{"formula": "hexagonal magnesium telluride", "sg": "No. 194", "xc": "r²SCAN+rVV10 shifted to the HSE06 gap", "theoretical E_onset − Eg [eV]": 1.28, "direct absorption onset at α = 10 μm⁻¹ [eV]": 3.07, "α_dir(589 nm) [per μm]": 0.00, "ideal solar cell efficiency for a 0.5 μm thick absorber with direct absorption only [%]": 4.5}
{"formula": "triclinic BiNiCrO5", "sg": "No. 2", "xc": "r²SCAN+U shifted to the HSE06 gap", "theoretical E_onset − Eg [eV]": 0.11, "direct absorption onset at α = 10 μm⁻¹ [eV]": 3.53, "α_dir(589 nm) [per μm]": 1.0, "ideal solar cell efficiency for a 0.5 μm thick absorber with direct absorption only [%]": 17.1}